Simulation summary

| compound | space group | case | functional | result |
|---|---|---|---|---|
| SnPtTe₂S₂ | P1̄ | - | rev-vdW-DF2 | volume 24.9 Å³ per atom |
| Na2SrCoO4 | I-4 | (100) surface, 5.7 Å film | r²SCAN+rVV10 | ionization potential 5.06 eV |
| B2 ruthenium aluminide | - | Bi_Ru center, on 1 of 16 sublattice sites | optB88-vdW | density of states within about 0.4 eV of the Fermi level 0.609 states/eV per atom |
| TaFeRhZn | F4̄3m | (110) surface plane, 10.6 Å thick film | DFT (r2SCAN) | net moment 0.27 μB per atom |
| KHgSe | - | slab model of the (001) surface, thickness ≈ 7 Å, indices referred to the ordered cell, Rb substituted for the outermost K | HSE06@PBE | electron affinity 1.65 eV |
| IrPd₇ | Fm3̄m | Li_Ir center, on 1 of 4 sublattice sites | DFT (r2SCAN) | lattice constant a 7.788 Å; mean distance from the doped site to its 12 nearest neighbours 2.768 Å; change in volume per atom -0.001 % |
| LiGeBiTe3 | P3m1 | (11-20) surface, 8.5 Å film | DFT (PBEsol) | electron affinity 3.86 eV |
| ordered AlP₀.₅As₀.₅ | Pca2₁ | (100) surface plane, 6.8 Å thick film | DFT-LDA | electron affinity 4.17 eV |